PBEsol run on monoclinic Sr2N2Cl in C2/c finished: lowest optical phonon at the zone centre (negative if imaginary) = 77.92 cm⁻¹
MEAM (force field) run on Mn6FeCo5 in Immm finished: lowest optical phonon at the zone centre (negative if imaginary) = -27.12 cm⁻¹
PBEsol run on monoclinic Sr4Ca3Zn2 in C2/m finished: lowest optical phonon at the zone centre (negative if imaginary) = 31.86 cm⁻¹
SevenNet-0 (machine-learned potential) run on hexagonal La3Co3Sb in P63/m finished: lowest optical phonon at the zone centre (negative if imaginary) = 38.84 cm⁻¹
MACE-MPA-0 (machine-learned potential) run on orthorhombic Nb5Mo in Cmmm finished: lowest optical phonon at the zone centre (negative if imaginary) = 119.2 cm⁻¹
PBEsol run on tetragonal CaCo2B2N in I4/mmm finished: lowest optical phonon at the zone centre (negative if imaginary) = 190.0 cm⁻¹
MACE-MPA-0 (machine-learned potential) run on Rh3Co4 in R3m finished: lowest optical phonon at the zone centre (negative if imaginary) = 58.52 cm⁻¹
EAM (force field) run on hexagonal TiPdAl in P63/mmc finished: lowest optical phonon at the zone centre (negative if imaginary) = -31.52 cm⁻¹
EAM (force field) run on monoclinic Pt2Au3Ag2 in C2/m finished: lowest optical phonon at the zone centre (negative if imaginary) = 49.43 cm⁻¹
EAM (force field) run on CoPtPdNi in I-4m2 finished: lowest optical phonon at the zone centre (negative if imaginary) = 114.1 cm⁻¹
rigid-ion Morse (force field) run on trigonal Ti2SnO6 in P-31m finished: lowest optical phonon at the zone centre (negative if imaginary) = 200.1 cm⁻¹
MACE-MPA-0 (machine-learned potential) run on monoclinic Ti3Zr2C2N3 in C2/m finished: lowest optical phonon at the zone centre (negative if imaginary) = 134.7 cm⁻¹
PBEsol run on monoclinic Co5Pd2 in C2/m finished: lowest optical phonon at the zone centre (negative if imaginary) = 109.6 cm⁻¹
EAM (force field) run on tetragonal Ti2Pt2Pd in P4/mbm finished: lowest optical phonon at the zone centre (negative if imaginary) = -71.68 cm⁻¹
PBEsol run on tetragonal La4PdAg3 in P4/mmm finished: lowest optical phonon at the zone centre (negative if imaginary) = 27.62 cm⁻¹
PBEsol run on La3RhAu in Cmcm finished: lowest optical phonon at the zone centre (negative if imaginary) = 23.73 cm⁻¹
PET-OMat-S (machine-learned potential) run on tetragonal La3Co2Si2N3 in I4/mmm finished: lowest optical phonon at the zone centre (negative if imaginary) = 77.98 cm⁻¹
PBEsol run on monoclinic Sr2Pd2Bi3 in C2/m finished: lowest optical phonon at the zone centre (negative if imaginary) = 54.68 cm⁻¹
EAM (force field) run on monoclinic PtPd2Au in C2/m finished: lowest optical phonon at the zone centre (negative if imaginary) = 42.82 cm⁻¹
PET-OMat-S (machine-learned potential) run on orthorhombic NiIn2 in Fddd finished: lowest optical phonon at the zone centre (negative if imaginary) = 48.46 cm⁻¹
MACE-MPA-0 (machine-learned potential) run on MgHf4Zr5 in P4/mmm finished: lowest optical phonon at the zone centre (negative if imaginary) = 33.32 cm⁻¹
MACE-MPA-0 (machine-learned potential) run on hexagonal CrPt3 in P63/mmc finished: lowest optical phonon at the zone centre (negative if imaginary) = 49.66 cm⁻¹
PET-OMat-S (machine-learned potential) run on monoclinic Co2Pt2Ni3 in C2/m finished: lowest optical phonon at the zone centre (negative if imaginary) = 98.27 cm⁻¹
PBEsol run on BaSrZn2Sn2 in P-3m1 finished: lowest optical phonon at the zone centre (negative if imaginary) = 54.09 cm⁻¹